Simulation summary

Formula, Symmetry, Case, Method, Remark, Result
Na2HgGeS4, I-42m, -, r2SCAN, -, direction-averaged hole mass m_h (harmonic mean) 1.500 m_e
C4H5IN2O, P-1, -, r2SCAN+D3(BJ)-ATM, -, direction-averaged hole mass m_h (harmonic mean) 3.249 m_e
AlBNP, C2/m, at 10 GPa, r2SCAN+rVV10, -, direction-averaged hole mass m_h (harmonic mean) 0.557 m_e
Mg4CdSe2Te3, R3m, -, PBEsol, -, direction-averaged hole mass m_h (harmonic mean) 0.430 m_e
LiLa2FeO6, R-3, under uniaxial strain of +0.75% in the [0001] direction, HSE06, not the ground state, direction-averaged hole mass m_h (harmonic mean) 1.628 m_e; largest local magnetic moment (spin contribution) 2.715 μ_B; strain energy 0.432 meV per atom; uniaxial tensile stress (negative in compression) 1.649 GPa
Li2HgGeS2Se2, Fmm2, -2% biaxial strain in the (001) plane, GLLB-SC, doubtful, direction-averaged hole mass m_h (harmonic mean) 1.056 m_e
SrSnO3, Imma, "biaxial ε_∥ = +1%, (100) plane", PBEsol, doubtful, direction-averaged hole mass m_h (harmonic mean) 1.683 m_e
C4H5BrClN3, P-1, at 1.5 GPa, PBEsol+D3(BJ), doubtful, direction-averaged hole mass m_h (harmonic mean) 1.418 m_e
WOBr4, I4, -, LDA, doubtful, direction-averaged hole mass m_h (harmonic mean) 0.415 m_e
F, R-3m, -, vdW-DF2, doubtful, direction-averaged hole mass m_h (harmonic mean) 3.423 m_e
C16H6S6, C2/c, under 2 GPa, r2SCAN+D4, -, direction-averaged hole mass m_h (harmonic mean) 1.031 m_e
Rb2SCl4Br2, I4/mmm, -, r2SCAN, -, direction-averaged hole mass m_h (harmonic mean) 1.484 m_e
As4SO7, P-1, -, SOGGA, -, direction-averaged hole mass m_h (harmonic mean) 1.527 m_e
SbAs3S4Te2, Cm, -, r2SCAN, -, direction-averaged hole mass m_h (harmonic mean) 0.710 m_e
MgLa2ZrO6, R-3, "biaxial ε_∥ = +1.5%, (0001) plane", PBEsol, -, "direction-averaged hole mass m_h (harmonic mean) 1.102 m_e; median energy of optical transitions 7.946 eV; strain energy 5.913 meV per atom; average in-plane normal stress (+ tensile, − compressive) 5.076 GPa"
BiSeI, P2_1/m, "biaxial ε_∥ = +0.5%, (100) plane", rev-vdW-DF2, -, "direction-averaged hole mass m_h (harmonic mean) 0.869 m_e; strain energy 0.205 meV per atom; average in-plane normal stress (+ tensile, − compressive) 0.189 GPa"
SnGeSi4N8, Pm, "ε = +1% along [100], all other strain components zero", GFN1-xTB (tight binding), -, direction-averaged hole mass m_h (harmonic mean) 2.374 m_e; strain energy 0.856 meV per atom; uniaxial tensile stress (negative in compression) 2.305 GPa
C4H5N3O2, P1, under 6 GPa, EV93, -, direction-averaged hole mass m_h (harmonic mean) 1.571 m_e
Sc6WO12, R-3, under 1.5 GPa, r2SCAN, -, direction-averaged hole mass m_h (harmonic mean) 1.150 m_e
CdNiO2, Pmmm, -, r2SCAN, doubtful, direction-averaged hole mass m_h (harmonic mean) 0.722 m_e
Bi2Ge2O7, C2/m, -, PBEsol, doubtful: two programs disagree under PBEsol, direction-averaged hole mass m_h (harmonic mean) 1.130 m_e
InNF, C2/m, -, LDA, -, direction-averaged hole mass m_h (harmonic mean) 1.567 m_e
CsLaTe2, P6_3/mmc, -, PBEsol+SOC, -, direction-averaged hole mass m_h (harmonic mean) 0.568 m_e
Y4Hf3Ti3O18, Cm, -, vdW-DF3-opt1, doubtful, direction-averaged hole mass m_h (harmonic mean) 1.400 m_e
ZnGaAlS4, I-4, "biaxial ε_∥ = +1.2%, (001) plane", r2SCAN+rVV10, -, direction-averaged hole mass m_h (harmonic mean) 0.641 m_e
C7H8S, P2_1, "biaxial ε_∥ = +3.6%, (010) plane", rVV10, -, "direction-averaged hole mass m_h (harmonic mean) 6.003 m_e; strain energy 0.626 meV per atom; average in-plane normal stress (+ tensile, − compressive) 0.267 GPa"
Ga4BAs3Sb2, Cm, -, r2SCAN, -, direction-averaged hole mass m_h (harmonic mean) 0.109 m_e
KNaTl2Cl8, I-4, under uniaxial strain of -1% in the [100] direction, r2SCAN, doubtful, direction-averaged hole mass m_h (harmonic mean) 2.375 m_e
SbAlO3, Cm, -, OFR2, -, direction-averaged hole mass m_h (harmonic mean) 0.956 m_e
H5NCl2, Imm2, "[010], [001] shear strain component = +1.8%", r2SCAN+rVV10, doubtful, direction-averaged hole mass m_h (harmonic mean) 3.944 m_e
trigonal Ge2Bi2Te5, -, -, r2SCAN, -, direction-averaged hole mass m_h (harmonic mean) 0.131 m_e
BiGaCl6, R-3, -, r2SCAN, doubtful, direction-averaged hole mass m_h (harmonic mean) 1.539 m_e